First-principles data

r2SCAN+rVV10 run on W (110), bare, full inhibitor layer of trimethoxy(phenyl)silane (bound by SiPh(OMe)3 → SiC9H13O3* + ½ H2), 1.48 nm² cell, 1.3 molecules per nm² (remark: a molecule has in effect broken) finished: mean d_Si-W at the adsorbate-surface interface = 2.82 Å, mean d_C-W at the adsorbate-surface interface = 2.33 Å, mean d_O-W at the adsorbate-surface interface = 2.22 Å, average Bader charge on each molecule's largest adsorbed fragment = -2.10 e, Δμ per cell vs. the uninhibited surface (positive for positive end outward) = 1.57 e Å